{"compound": "Ba3La", "space_group": "P-6m2", "method": "SevenNet-0 (machine-learned potential)", "energy of formation [eV/atom]": 0.1}